Calculated properties

According to r2SCAN+rVV10, orthorhombic Cs2KAlP2 [Ibam] has an effective electron mass in the a direction of 0.30 m₀, a c-axis electron effective mass of 0.43 m₀ and an effective electron mass in the b direction of 0.44 m₀.
According to r2SCAN+rVV10, trigonal Cs2GdYTe4 [P-3m1] has an in-plane (ab) electron effective mass of 0.52 m₀ and a c-axis electron effective mass of 0.64 m₀.
According to r2SCAN+rVV10, CH3NH3F [R3m] has an in-plane (ab) electron effective mass of 0.65 m₀ and a c-axis electron effective mass of 6.7 m₀.
At the r2SCAN+rVV10 level, trigonal RbSrAsCl6 [P312] shows an in-plane (ab) electron effective mass of 2.1 m₀ and a c-axis electron effective mass of 1.2 m₀.